First-principles data

the transition state of the gas-phase ligand exchange TaBr5 + Al(N(CH3)2)3 → Ta(N(CH3)2)Br4 + Al(N(CH3)2)2Br (singlet PES, step 2/2) was studied in ωB97X-D3(BJ), where its length of the Ta–Br bond that is cleaved in the reaction equals 2.74 Å, its Mayer bond index of the Ta-Br bond that the reaction cleaves equals 0.62, its length of the Al–N bond that is cleaved in the reaction equals 1.96 Å, its Mayer bond index of the Al-N bond that the reaction cleaves equals 0.56, its tantalum–nitrogen distance for the bond that the reaction forms equals 2.15 Å and its bond order (Mayer) of the Ta–N bond formed on going from reactants to products equals 0.76.